Simulation summary

(100)-oriented TiWO3 surface in C2/m, no. 12, 10.4 Å thick film by LDA+U => density of states N(E) averaged over approximately EF ± 0.2 eV 0.507 states/eV per atom
(001)-oriented Ru2O5 surface in C2/m, no. 12, 9.7 Å thick film by LDA => density of states N(E) averaged over approximately EF ± 0.2 eV 0.628 states/eV per atom
AsP in C2/m, no. 12 by GGA-PBEsol => density of states N(E) averaged over approximately EF ± 0.2 eV 0.187 states/eV per atom, avg. Fermi velocity vF 6.289 10⁵ m/s
TaCo2Al5 in I4/mmm by r²SCAN => density of states N(E) averaged over approximately EF ± 0.2 eV 0.158 states/eV per atom
(010)-oriented Au8Ag3Al2 surface in Cmmm, no. 65, 22.4 Å thick film by GGA-PBEsol => density of states N(E) averaged over approximately EF ± 0.2 eV 0.330 states/eV per atom
Pt2ZnGa2, (100)-cut slab, thickness: approx. 14 Å, indexing: ordered cell, substitution: In for outermost Ga by HSE => density of states N(E) averaged over approximately EF ± 0.2 eV 0.290 states/eV per atom
(001)-oriented TiCo surface in Cmcm, no. 63, 4.0 Å thick film by r²SCAN => density of states N(E) averaged over approximately EF ± 0.2 eV 0.898 states/eV per atom
(100)-oriented ScRhCu2 surface in I4/mmm, no. 139, 3.7 Å thick film by r²SCAN => density of states N(E) averaged over approximately EF ± 0.2 eV 0.382 states/eV per atom